r2SCAN ΔSCF predicts that the Ca-F pair (Ca_{Ga}–F_{N}) in alpha-GaN (charge +1, atom: N with 3 Ga at 1.89 to 1.90 Å and 1 Ca at 2.21 Å, 2.2 Å from the defect) (remark: such values missed their lab check) has a N 1s core-level binding energy shift from the defect-free crystal of -0.59 eV, an initial-state contribution to the N 1s core-level shift relative to the perfect crystal of -0.70 eV and a final-state relaxation contribution to the N 1s BE shift from the perfect-lattice value of 0.11 eV.

HSE06 ΔSCF on r2SCAN+rVV10 geometries gives an N atom (in C9H17HfN2O3; bonded to 2 C and Hf, and to Hf of the surface; one of 2 alike) of the adsorbed product of the step O-Hf(C5H5)(NMe2)2* + O3 → O-Hf(C5H5)(NMe2)(NMeCH2-OOOH)* (earlier: HfCp(NMe2)3 binds at O-H and loses NMe2 as HNMe2) on hydroxylated monoclinic HfO2(-111) surface (2.3 terminal OH/nm², 2.3 bridging OH/nm²) (surface concentration Γ = 0.76 nm⁻²) (remark: not checked against measurements; the product may have lower forms) a core-level shift of N 1s, referenced to N bonded to 2 C and Hf in isolated HfCp(NMe2)3, mean of 3 such atoms of 0.40 eV.